- hafnium silicate in I4<sub>1</sub>/amd, vacancy-vacancy pair (Vac<sub>Hf</sub>–Vac<sub>O</sub>), charge 0, atom: O with 1 O at 1.49 Å and 1 Si at 1.70 Å, 1.9 Å from the defect: r²SCAN ΔSCF (remark: such values missed their lab check) initial-state contribution to the O 1s core-level shift relative to the perfect crystal 2.01 eV
- OH-terminated α-cristobalite SiO<sub>2</sub>(101) bearing 4.9 single Si–OH groups per square nanometer, O atom (in C4H13N2O3Si; bonded to 2 O) of the adsorbed product of the step O-SiH(NMe2)2* + O3 → O-SiH(NMe2)(NMeCH2-OOOH)* (earlier: SiH(NMe2)3 binds at O-H and loses NMe2 as HNMe2), coverage = 0.61/nm2: r²SCAN ΔSCF on r²SCAN+rVV10 geometries (remark: its lab check passed, but had no case like this; the product may have lower forms) O 1s XPS shift due to initial-state effects, measured from the substrate's own peak 3.07 eV
- HfO<sub>2</sub>(001) (monoclinic, aminated, 3.8 bridging NH<sub>2</sub> + 3.8 bridging OH per nm²), O atom (bonded to H and O; accepting an H bond from N, donating an H bond to O) of intact adsorbed H2O2, coverage = 0.95/nm2: r²SCAN ΔSCF on r²SCAN+rVV10 geometries (remark: not checked against measurements; the surface is metastable, as it has a lower form) initial-state O 1s core-level shift vs. O bonded to H and O in gas-phase H<sub>2</sub>O<sub>2</sub> -0.22 eV
- bare MgO(100) surface, O atom (bonded to C, and to Mg of the surface; one of 2 alike) of intact adsorbed CoCp(CO)2, coverage = 0.71/nm2: r²SCAN ΔSCF on r²SCAN+rVV10 geometries (remark: not checked against measurements) initial-state part of the O 1s shift (relative to O bonded to C in gaseous CoCp(CO)2) 0.62 eV
- hydroxylated hexagonal La<sub>2</sub>O<sub>3</sub>(0001) with a surface OH concentration of 10.0 × 10¹⁴ cm⁻², surface O atom (bonded to H and 2 La, and to Al of the adsorbate; donating an H bond to O; 0.1 Å above the adsorbate-free surface's top heavy atom) beside the adsorbed product of the step O-AlMe(OiPr)* + H2O → O-Al(OH)(OiPr)* + CH4 (earlier: AlMe2(OiPr) monomer binds at O-H and loses Me as CH4), coverage = 0.83/nm2: r²SCAN ΔSCF on r²SCAN+rVV10 geometries (remark: its lab check passed, but had no case like this; one of several forms of this termination; the surface is metastable, as it has a lower form; the substrate's O line converged slowly; the product may have lower forms) O 1s XPS shift due to initial-state effects, measured from the substrate's own peak 1.64 eV
- β-Si3N4(0001) with 6.0 Si-H and 6.0 NH per nm², O atom (bonded to N of the surface) of reacted O3 (split into OH (with H from the slab, on Si), O (on Si) and O (on N)), coverage = 0.67/nm2: r²SCAN ΔSCF on r²SCAN+rVV10 geometries (remark: not checked against measurements; other products may be lower) O 1s initial-state shift vs O bound to O in gaseous O<sub>3</sub> -1.46 eV
- tetragonal SrTiO3 in I4/mcm, Al on Ti's site next to Mg on Ti's site, charge -1, atom: O with 1 O at 1.54 Å, 1 Al at 1.87 Å and 2 Sr at 2.45 to 2.46 Å, 1.9 Å from the defect: r²SCAN ΔSCF (remark: such values missed their lab check) initial-state term of ΔE<sub>B</sub>(O 1s) (defective minus perfect crystal, same site) 2.07 eV
- hydroxylated monoclinic ZrO2(-111), with 4.5 bridging OH per nm², O atom (in C9H17N2O3Zr; bonded to 2 O) of the adsorbed product of the step O-Zr(C5H5)(NMe2)2* + O3 → O-Zr(C5H5)(NMe2)(NMeCH2-OOOH)* (earlier: ZrCp(NMe2)3 binds at O-H and loses NMe2 as HNMe2), coverage 0.75 per nm²: r²SCAN ΔSCF on r²SCAN+rVV10 geometries (remark: not checked against measurements; the product may have lower forms) initial-state part of the O 1s shift (relative to O bonded to 2 O in gaseous O3) -4.76 eV
- TiO<sub>2</sub>(101) (anatase, clean surface), surface O atom (bonded to O and 2 Ti; 1.8 Å below the adsorbate-free surface's top heavy atom; one of 2 alike) beside reacted XeF2 (split into Xe (with no bond to the surface) and 2 × F (on Ti)), coverage = 0.86/nm2: r²SCAN ΔSCF on r²SCAN+rVV10 geometries (remark: its lab check passed, but had no case like this; other products may be lower) O 1s XPS shift due to initial-state effects, measured from the substrate's own peak 1.68 eV
- bare Cu2O(111), O atom (in C5HF6O2; bonded to C, and to Cu of the surface; one of 2 alike) of reacted hexafluoroacetylacetone (enol) (split into C5HF6O2 (on Cu) and H (on O)), coverage 0.81 per nm²: r²SCAN ΔSCF on r²SCAN+rVV10 geometries (remark: its lab check passed, but had no case like this; another termination may be more stable; the surface is metastable, as it has a lower form; includes a rearrangement of the slab; other products may be lower) O 1s XPS shift due to initial-state effects, measured from the substrate's own peak 0.62 eV
- rutile GeO2 in P42/mnm, vanadium (V, which isn't a vacancy) on Ge's site, charge +1, atom: O with 1 V at 1.85 Å and 2 Ge at 1.92 to 1.95 Å, 1.9 Å from the defect: r²SCAN ΔSCF (remark: such values missed their lab check) initial-state contribution to the O 1s core-level shift relative to the perfect crystal 0.81 eV
- zinc-blende ZnS(110) with one H<sub>2</sub>S per outermost Zn, two thirds intact and one third as SH + H, O atom (in OH; bonded to H, and to S of the surface; accepting an H bond from S, donating an H bond to S) of reacted atomic O (turned into OH (with H from the slab, on S)), coverage = 0.82/nm2: r²SCAN ΔSCF on r²SCAN+rVV10 geometries (remark: not checked against measurements; the surface is metastable, as it has a lower form; other products may be lower) initial-state term of ΔE<sub>B</sub>(O 1s) relative to O attached to 2 H in H<sub>2</sub>O gas 1.57 eV